Calculated properties

Calculations on rhombohedral Ta₃Ti₃Ge₂ (R32) (1 + 1 superlattice) with HSE06 (remark: doubtful: it includes the strain energy of another functional's geometry) yield a heat of formation of -0.32 eV atom⁻¹.

Calculations on cubic Ni₃Sb (Pm3̄m) with r2SCAN yield a heat of formation of -0.11 eV atom⁻¹. As measured, Ni3Sb (δ, Pmmn) has a formation enthalpy of -75.3 kJ/mol.